crystal & space group & system & method & remark & result \\
\hline
YLuO$_4$ & Cm, monoclinic & - & PET-OMat-S+D3(BJ) (machine-learned potential) & - & bulk modulus 159 GPa \\
KAgCdSeS & P-1 & - & PET-MAD-S 1.6+D3(BJ) (machine-learned potential) & - & bulk modulus 22 GPa \\
PbNiScLi & F-43m, cubic & - & MACE-MPA-0+D3(BJ) (machine-learned potential) & - & shear modulus (Hill average) 68.62 GPa; Young's modulus (Hill average) 169.5 GPa; elastic constant C11 168.8 GPa; elastic constant C12 75.43 GPa; elastic constant C44 88.82 GPa; Poisson's ratio (Hill average) 0.235 \\
PbSnAu$_4$Sb$_4$ & C2/m, monoclinic & - & HSE06 & - & calculated band gap 0.00 eV \\
mercury(II) hexafluorosilicate & R-3, rhombohedral & - & vdW-DF2 & without LO-TO splitting & top optical phonon 624 cm-1 \\
Li$_2$Ag$_4$CaSr$_5$ & C2/m, monoclinic & - & HSE06 & - & volume 32.2 Å³/atom \\
LuMgNO & P4/mmm, tetragonal & - & r²SCANh & - & calculated band gap 2.06 eV \\
Li$_3$H$_3$N$_2$ & Pm, monoclinic & - & N12 & - & lowest optical phonon at the zone centre (negative if imaginary) -227.6 cm⁻¹; mean electronic relative permittivity 3.255; long-wavelength refractive index (mean over directions) 1.804 \\
GaAlCa$_2$Sb$_2$O$_{10}$ & C2, monoclinic & - & MACE-MPA-0 (machine-learned potential) & doubtful: the cell is unstable against strain in DFT & shear modulus (Hill average) 47.33 GPa; Young's modulus (Hill average) 123.1 GPa; Poisson's ratio (Hill average) 0.301; longitudinal speed of sound in a polycrystal 6.006 km/s; transverse speed of sound in a polycrystal 3.206 km/s; elastic Debye temperature 452.6 K \\
InLaSe$_3$ & Pnma, orthorhombic & same cell size and shape as LaLuSe$_3$ & PBEsol & doubtful & mean electronic relative permittivity 11.08; long-wavelength refractive index (mean over directions) 3.329 \\
AgSr$_2$O$_2$I & R-3m, rhombohedral & - & PBEsol & - & hole mass (harmonic mean over directions) 0.657 m_e; shear modulus (Hill average) 18.34 GPa; Young's modulus (Hill average) 49.00 GPa; elastic constant C11 80.57 GPa; elastic constant C12 39.84 GPa \\
SnSi$_2$Ge$_3$ & I-4m2, tetragonal & +1% uniaxial deformation along [001] & WC & - & energy relative to the unstrained cell 0.623 meV/atom; uniaxial stress, positive in tension 0.899 GPa \\
CuTiHf & P4/nmm, tetragonal & - & optB88-vdW & doubtful: it includes the strain energy of another functional's geometry & energy of formation -0.14 eV/atom \\
PbAuSb & F-43m, cubic & - & PBEsol & - & lowest optical phonon at the zone centre (negative if imaginary) 83.45 cm⁻¹ \\
cesium nitrate & Pmmn, orthorhombic & (100) plane strained biaxially by +1% & PBEsol & without LO-TO splitting & top optical phonon 1389 cm-1 \\
YSCl & Pmmn, orthorhombic & - & rVV10 & - & volume 26.7 Å³/atom \\
W$_3$Ta$_5$ & Cmmm, orthorhombic & - & r²SCAN & - & phonon-limited resistivity at 300 K 11.5 μΩ cm \\
RbCsGeBr$_4$ & I4mm, tetragonal & - & r²SCAN & - & energy of formation -1.54 eV/atom \\
AuPt$_3$ & P-6m2, hexagonal & - & r²SCAN+rVV10 & - & volume 15.8 Å³/atom \\
B$_7$N$_4$Sb$_3$ & I-4m2, tetragonal & - & r²SCAN & - & density of states within about 0.4 eV of the Fermi level 0.188 states/eV per atom \\
La$_2$SSe$_2$ & Immm, orthorhombic & - & r²SCAN & - & volume 33.8 Å³/atom \\
PtBa$_2$H$_4$ & I4/mmm, tetragonal & - & PET-OMAD-S (machine-learned potential) & - & bulk modulus 36 GPa \\
V2Ni4Al3Ga3 & I4/mmm & - & HSE06 & - & calculated band gap 0.00 eV \\
Zn$_2$HgBeS$_4$ & R3m, rhombohedral & - & r²SCAN+rVV10 & - & calculated band gap 1.34 eV \\